[PBE0-D3(BJ)/SMD//B3LYP-D4] the aqueous cleavage of the Si-Si bond of Si(SiH3)2(OH)-SiH3 (a cluster model of silicon) by NH2O⁻, 3 further explicit waters, etchant at 1 mol/L, associative path (remark: this method missed its lab check): effective activation Gibbs energy at 25 °C (maximum rise above the lowest preceding minimum, reactants included) = 52.8 kJ mol⁻¹, log10(k_Eyring/s⁻¹) per bond at 25 °C with 1 mol/L etchant = 3.6
[r2SCAN-D4/SMD//B3LYP-D4] the aqueous cleavage of the Ge-Ge bond of GeH2(GeH3)-GeH3 (a cluster model of germanium) by HF with acetic acid, 3 further explicit waters, etchant at 1 mol/L, its parts already together, direct path with no adduct (remark: this method missed its lab check; ωB97M-V's barriers for Ge and SiGe are far above those from measured etch rates): effective activation Gibbs energy at 25 °C (maximum rise above the lowest preceding minimum, reactants included) = 151.9 kJ mol⁻¹, log10 of the pseudo-first-order Eyring rate constant per bond in s⁻¹ at 25 °C and 1 mol/L preassociated etchant = -13.8
[LC-ωPBE-D3(BJ)/SMD//B3LYP-D4] hydrolysis of the Ga–As bond in the GaAs cluster model GaCl₂(H₂O)-AsH₂ by H2O in aqueous solution, model with 3 extra explicit waters, bond hydrolysis in pure water (remark: this method missed its lab check; the metal has fewer neighbors than in many solids, so may react far more easily than its film; the metal may hold too few waters; ωB97M-V's barriers on metals are below measured ones): effective activation Gibbs energy at 25 °C (maximum rise above the lowest preceding minimum, reactants included) = 53.0 kJ mol⁻¹, log10 of the reaction rate per bond in 1/s from the Eyring equation for pure water at 25 °C = 3.5
[r2SCAN-D4/SMD//B3LYP-D4] aqueous SiF₃-CH₂SiH₃ + F⁻ reaction (Si-C cleavage, SiC or SiCO cluster model), explicit solvation by 3 further H2O, 1 mol dm⁻³ etchant, by an associative mechanism (remark: this method missed its lab check): effective activation Gibbs energy at 25 °C (maximum rise above the lowest preceding minimum, reactants included) = 107.2 kJ mol⁻¹, log10(k_Eyring/s⁻¹) per bond at 25 °C with 1 mol/L etchant = -6.0
[ωB97M-V/SMD//B3LYP-D4] Si–H bond-breaking reaction of SiH₃-H with water in the aqueous phase, direct mechanism in pure water, no adduct, 3 extra explicit H2O (remark: this method missed its lab check): effective activation Gibbs energy at 25 °C (maximum rise above the lowest preceding minimum, reactants included) = 130.1 kJ mol⁻¹, log10 of the reaction rate per bond in 1/s from the Eyring equation for pure water at 25 °C = -10.0
[LC-ωPBE-D3(BJ)/SMD//B3LYP-D4] aqueous cleavage of the Zn-O bond of Zn(OH)(H2O)2-OIn(OH)2(H2O) (a cluster model of an oxide of In, Ga, Zn or Sn, such as IGZO or ITO) by oxalic acid, 3 addl. explicit H2O, 1 M etchant, alt. path (not lowest found), ligand association at the metal first (remark: this method missed its lab check; the vibrations don't confirm a saddle; the metal has fewer neighbors than in many solids, so may react far more easily than its film; the metal may hold too few waters; ωB97M-V's barriers on metals are below measured ones; forms with a further bridge, which can be much lower, were left out): effective activation Gibbs energy at 25 °C (maximum rise above the lowest preceding minimum, reactants included) = 41.1 kJ mol⁻¹
[ωB97M-V/C-PCM//B3LYP-D4] HF-induced splitting of GeCl₃-OGeH₃ (GeO₂ model cluster) at its Ge–O bond with H₃O⁺ as co-reactant under aqueous conditions, associative reaction path, 1 M etchant as a preformed complex, 3 added explicit waters (remark: this method missed its lab check): effective activation Gibbs energy at 25 °C (maximum rise above the lowest preceding minimum, reactants included) = 59.7 kJ mol⁻¹, log10 of the pseudo-first-order Eyring rate constant per bond in s⁻¹ at 25 °C and 1 mol/L preassociated etchant = 2.3
[DLPNO-CCSD(T)/CBS//B3LYP-D4 plus ωB97M-V/SMD solvation] acidic Ga–As hydrolysis (cluster: Ga(OH)₂(H₂O)-AsH₂, model for: GaAs, etchant: aq. H₃O⁺), no further explicit waters, etchant at 1 mol/L, hydrolysis (remark: this method missed its lab check; the metal has fewer neighbors than in many solids, so may react far more easily than its film; the metal may hold too few waters; with so few waters the separated reactants lie too high, so the etchant seems too reactive; ωB97M-V's barriers on metals are below measured ones): effective activation Gibbs energy at 25 °C (maximum rise above the lowest preceding minimum, reactants included) = 84.7 kJ mol⁻¹, log10(k_Eyring/s⁻¹) per bond at 25 °C with 1 mol/L etchant = -2.0
[PBE0-D3(BJ)/SMD//B3LYP-D4] Si(OH)₃-NHSiH₃ + H2O reaction in aqueous solution (H₂PO₄⁻-assisted Si–N cleavage, silicon nitride cluster model), explicit solvation by 3 further H2O, 1 mol dm⁻³ etchant, by an associative mechanism (remark: this method missed its lab check; ωB97M-V's Si-N barriers are far below those from measured etch rates): effective activation Gibbs energy at 25 °C (maximum rise above the lowest preceding minimum, reactants included) = 53.1 kJ mol⁻¹, log10(k_Eyring/s⁻¹) per bond at 25 °C with 1 mol/L etchant = 3.5
[r2SCAN-D4/SMD//B3LYP-D4] Si(OH)₃-NHSiH₃ + NH₄⁺/HF₂⁻ reaction in water (Si–N cleavage, silicon nitride cluster model), associative reaction path, 1 M etchant as a preformed complex, 3 added explicit waters (remark: this method missed its lab check; ωB97M-V's Si-N barriers are far below those from measured etch rates): effective activation Gibbs energy at 25 °C (maximum rise above the lowest preceding minimum, reactants included) = 47.1 kJ mol⁻¹, log10 of the pseudo-first-order Eyring rate constant per bond in s⁻¹ at 25 °C and 1 mol/L preassociated etchant = 4.5
[ωB97M-V/C-PCM//B3LYP-D4] HF₂⁻-mediated Si–N bond breaking in the Si(OH)₃-NHSi(OH)₃ cluster model of silicon nitride in water, explicit solvation by 3 further H2O, 1 mol dm⁻³ etchant, by an associative mechanism (remark: this method missed its lab check; ωB97M-V's Si-N barriers are far below those from measured etch rates): effective activation Gibbs energy at 25 °C (maximum rise above the lowest preceding minimum, reactants included) = 47.5 kJ mol⁻¹, log10(k_Eyring/s⁻¹) per bond at 25 °C with 1 mol/L etchant = 4.5
[DLPNO-CCSD(T)/CBS//B3LYP-D4 plus ωB97M-V/SMD solvation] silicon–nitrogen bond rupture in a cluster model of polysilazane or hydrogen-rich nitride, SiH(NH₂)₂-NHSiH₃, through acid hydrolysis with the H₃O⁺ ion in aqueous media, 3 additional explicit waters, etchant concentration 1 mol/L, associative mechanism, alternative to the lowest-energy path located (remark: this method missed its lab check; ωB97M-V's Si-N barriers are far below those from measured etch rates): effective activation Gibbs energy at 25 °C (maximum rise above the lowest preceding minimum, reactants included) = 82.6 kJ mol⁻¹